Calculated properties

LaIrZn11 (C2/m) / r2SCAN / absorption cross section per unit volume of a small sphere in water from 400 to 700 nm 14 μm²/μm³ / absorption cross section per unit volume of a small sphere in water from 700 to 1350 nm 3.9 μm²/μm³
CoTa₂Ti₂ (I4/mmm, No. 139) / r2SCAN / plasma frequency 4.87 eV / rms electron group velocity at E_F 3.73 ×10⁵ m/s / figure of merit ρ_0λ 8.31 ×10⁻¹⁶ Ω m² / minimum plasma frequency 2.00 eV / ω_p,max 5.80 eV / ρ × λ (best axis) 5.95 ×10⁻¹⁶ Ω m²
AuMn (P4/mmm, No. 123) / r2SCAN / calculated band gap with SOC 0.00 eV [measured: AuMn (phase not stated): band gap 0 eV (metallic, no gap)]
AlBr₇Se (Pc, No. 7) / r2SCAN+rVV10 shifted to the HSE06 gap / refractive index (589 nm, 24° from c) 2.18 / index of refraction along b at a wavelength of 589 nm 2.31 / index of refraction at 13° to the a-axis for a wavelength of 589 nm 2.32
ordered Mg₀.₂Zn₀.₈Ag (P4/mmm, No. 123) / r2SCAN / average Bader volume per Mg atom 6.2 Å³ / average Bader volume per Ag atom 20.1 Å³ / average Bader volume per Zn atom 13.3 Å³
CsCaInSe3 (Cmcm) / r2SCAN+rVV10 / shortest In–Se distance 2.53 angstrom / shortest Ca–Se distance 2.98 angstrom / shortest Cs–Se distance 3.63 angstrom
Ge₄La₂Rh₅ (Fmmm, No. 69) / r2SCAN / DOS(E_F) 0.48 per eV per atom
CsF₉V₃ (P6/mmm, No. 191) / r2SCAN+U / interband ε_2 at 0.5 eV 0.26 / interband ε_2 at 0.75 eV 0.01 / interband ε_2 at 1 eV 0.62 / interband ε_2 at 1.25 eV 0.81 / interband ε_2 at 1.5 eV 0.18 / interband ε_2 at 2 eV 0.00
AsTe (P-3m1, No. 164) / r2SCAN+rVV10 / 4s-projected local density of states at the Fermi level per eV per arsenic atom 0.005 / 4p-projected local density of states at the Fermi level per eV per arsenic atom 0.046 / 5s-projected local density of states at the Fermi level per eV per tellurium atom 0.004 / 5p-projected local density of states at the Fermi level per eV per tellurium atom 0.029
Rh₅TiZn₄ (P4/mmm, No. 123) / r2SCAN / ⟨ε_2^inter⟩ (800–2500 nm) 30
MnF4 (I41/a) / r2SCAN+U shifted to the HSE06 gap / index of refraction at 589 nm for light polarized perpendicular to the c-axis 1.76 / refractive index n_c at 589 nm 1.75
F₁₂NiV₂ (P-1, No. 2) / r2SCAN+U+rVV10 / V_zz at the Ni nucleus -0.52 ×10²¹ V/m² / asymmetry parameter of the electric field gradient at Ni 0.56 / magnitude of the Ni quadrupole coupling constant 2.05 MHz / highest nuclear quadrupole resonance frequency of nickel 1.08 MHz / V_zz at the V nucleus 0.84 ×10²¹ V/m² / asymmetry parameter of the electric field gradient at V 0.22
AgCuHfZn (F-43m, No. 216) / r2SCAN / DOS(E_F) 0.34 per eV per atom
ordered Ga₀.₈Al₀.₂ (P4/mmm, No. 123) / r2SCAN / magnitude of the Al quadrupole coupling constant 0.395 MHz / highest nuclear quadrupole resonance frequency of aluminum 0.118 MHz
Mn₂PdTi₃ (P4/mmm, No. 123) / r2SCAN / ⟨q_Bader⟩(Ti) 1.22 e / ⟨q_Bader⟩(Mn) -1.20 e / ⟨q_Bader⟩(Pd) -1.27 e
La₄O₄Se₃ (Amm2, No. 38) / r2SCAN / shortest La–O distance 2.35 angstrom / minimum Se–Se interatomic distance 2.49 angstrom
CGa₄O₄ (Cmc2₁, No. 36) / r2SCAN / shortest Ga–O distance 1.82 angstrom / shortest Ga–C distance 1.92 angstrom
As₄CS₃Y₈ (R-3m, No. 166) / r2SCAN / As 4p-band center vs. E_F (occupied states) -2.91 eV / occupation n_3p per S atom 4.7 / S 3p-band center vs. E_F (occupied states) -5.12 eV
In₄MgSn (C2/c, No. 15) / r2SCAN / occupation n_5s per In atom 1.3 / In 5s-band center vs. E_F (occupied states) -4.87 eV / occupation n_5p per In atom 1.9 / In 5p-band center vs. E_F (occupied states) -3.49 eV / occupation n_5s per Sn atom 1.6 / Sn 5s-band center vs. E_F (occupied states) -6.78 eV
AsBa₂BiMg (Cmc2₁, No. 36) / r2SCAN+rVV10 / m*_h,a 0.19 m0 / hole effective mass along [001] 1.2 m0 / hole effective mass along b 1.6 m0
SmScSi (I4/mmm) / r2SCAN / ΔE_f -0.72 eV/atom
Br₄InLa (R-3m, No. 166) / r2SCAN+rVV10 / n-type DOS effective mass 43 m0 / electron effective density of states (Nc) at room temperature 7.1e+21 cm^-3 / splitting between the lowest and second-lowest conduction bands 0.02 eV / effective hole mass 2.7 m0 / m_dh* 7.8 m0 / N_V (300 K) 5.4e+20 cm^-3
Fe₄IrNb (F-43m, No. 216) / r2SCAN / 450 nm reflectance 58 % / 550 nm reflectance 60 % / 633 nm reflectance 61 % / 650 nm reflectance 60 %
Sr2Ag9Zn6 (P6/mmm) / r2SCAN / absorption cross section per unit volume of a small sphere in water from 400 to 700 nm 24 μm²/μm³ / absorption cross section per unit volume of a small sphere in water from 700 to 1350 nm 3.9 μm²/μm³
IrO₆PtRb (P312, No. 149) / r2SCAN / magnitude of the O quadrupole coupling constant 5.33 MHz / highest nuclear quadrupole resonance frequency of oxygen 1.52 MHz
TiVN (P21/c) / r2SCAN / 450 nm reflectance 53 % / 550 nm reflectance 55 % / 633 nm reflectance 54 % / 650 nm reflectance 54 %
La₁₀Sb₃Se₇ (C2/m, No. 12) / r2SCAN+rVV10 / maximum ρλ over the transport axes 21.0 ×10⁻¹⁶ Ω m²
Ta6Nb (R-3) / r2SCAN / bulk modulus K 198 GPa
HfTiCu3 (P4/nmm) / r2SCAN (remark: metallic, and in good metals electrons carry most of the heat) / B/G 2.33 / longitudinal elastic wave velocity (v_l) 4.92 km/s / shear wave velocity 2.57 km/s / v_m 2.88 km/s / Debye temperature 351 K / minimum lattice thermal conductivity 0.94 W/(m·K)
Mo₈TaV₃ (Cmmm, No. 65) / r2SCAN / DOS(E_F) 0.57 per eV per atom
AuGaSc (P-62m, No. 189) / r2SCAN / occupation n_4p per Ga atom 2.6 / Ga 4p-band center vs. E_F (occupied states) -3.20 eV
ordered CeIr₂Ge₀.₅Si₁.₅ (P-4m2, No. 115) / r2SCAN / occupation n_4s per Ge atom 1.3 / Ge 4s-band center vs. E_F (occupied states) -9.53 eV / occupation n_4p per Ge atom 2.7 / Ge 4p-band center vs. E_F (occupied states) -4.02 eV / occupation n_3p per Si atom 2.7 / Si 3p-band center vs. E_F (occupied states) -4.11 eV